HSEsol predicts that Au<sub>2</sub>Ag<sub>3</sub> in C2/m has an average DOS within approximately ±0.4 eV of the Fermi level of 0.217 states/eV per atom.
PBEsol predicts that a neutral Sn-on-Ag antisite in AgSn2 in I4/mmm (27-atom cell) has an average DOS within approximately ±0.4 eV of the Fermi level of 0.395 states/eV per atom.
r2SCAN gives neutral Mn on the Yb site in spinel Yb<sub>2</sub>MnSe<sub>4</sub> (28-atom cell) (remark: 4f moments left out) an average DOS within approximately ±0.4 eV of the Fermi level of 0.315 states/eV per atom, a near-E<sub>F</sub> spin polarization of 7.16 %, a net μ<sub>spin</sub> per cell of 19.88 Bohr magnetons and a largest single-site spin moment (m<sub>max</sub>) of 4.334 Bohr magnetons.
PBEsol gives Pt substituting for Cu in B2 PdCu in Pm-3m (12.5% Pt) an average DOS within approximately ±0.4 eV of the Fermi level of 0.822 states/eV per atom.
PBEsol gives Cu<sub>2</sub>HgGeSe<sub>2</sub>Te<sub>2</sub> in C2 an average DOS within approximately ±0.4 eV of the Fermi level of 0.147 states/eV per atom.
BEEF-vdW gives B replacing N (4-fold site) in Hf<sub>4</sub>N<sub>5</sub> in I4/m (1 in 20) an average DOS within approximately ±0.4 eV of the Fermi level of 0.191 states/eV per atom.
LDA gives TiTe<sub>2</sub> in P6<sub>3</sub>mc an average DOS within approximately ±0.4 eV of the Fermi level of 0.502 states/eV per atom.
PBEsol gives Mg replacing Sn in Ca<sub>3</sub>CoIn<sub>3</sub>Sn<sub>2</sub> in P-62m (1 in 6) an average DOS within approximately ±0.4 eV of the Fermi level of 0.571 states/eV per atom.
PBEsol predicts that neutral interstitial B in LaAu<sub>4</sub>Sb in F-43m (24-atom cell) has an average DOS within approximately ±0.4 eV of the Fermi level of 0.387 states/eV per atom.
r2SCAN+SOC predicts that Cd substituting for Zn (site 3 of 3) in Ca2Zn4AlGe3 in P-4m2 (1 in 16) has an average DOS within approximately ±0.4 eV of the Fermi level of 0.177 states/eV per atom.
r2SCAN predicts that a neutral vacancy on the Sn sublattice in AgSn<sub>4</sub> in C2/m (30-atom cell) has an average DOS within approximately ±0.4 eV of the Fermi level of 0.415 states/eV per atom.
r2SCAN predicts that neutral interstitial N in HfPdZn<sub>4</sub> in P6/mmm (36-atom cell) has an average DOS within approximately ±0.4 eV of the Fermi level of 0.305 states/eV per atom.